Simulation summary

When HfCp2Cl2 adsorbed on diamond(100)-(2×1), with one H on each dimer atom (coverage 0.99 per nm², intact) is calculated with r2SCAN+rVV10, the closest-contact distance between adsorbate Cl and surface H atoms not bonded to each other is 2.88 Å and the largest-magnitude change in Hf-Cl bond length on adsorption (signed) is 0.015 Å.
We ran r2SCAN+rVV10 on SiMeCl3 adsorbed on α-cristobalite SiO2(101) with 2.4 OSiMe3 and 2.4 OH per nm² (coverage 0.61 per nm², intact) (remark: one of several forms of this termination) and found that its closest-contact distance between adsorbate Cl and surface H atoms not bonded to each other is 2.92 Å, its largest-magnitude change in Si-Cl bond length on adsorption (signed) is 0.009 Å, its largest-magnitude change in Si-C bond length on adsorption (signed) is -0.004 Å and its largest-magnitude change in C-H bond length on adsorption (signed) is -0.001 Å.
When TiN(111) with 1 ML O on the next N sites, H on 1/3 of the O, and adsorbed SiH2Cl2 (coverage 1.08 per nm², intact) is calculated with r2SCAN+rVV10 (remark: an idealized termination), the closest-contact distance between adsorbate Cl and surface H atoms not bonded to each other is 2.62 Å, the largest-magnitude change in Si-Cl bond length on adsorption (signed) is 0.009 Å and the largest-magnitude change in Si-H bond length on adsorption (signed) is -0.002 Å.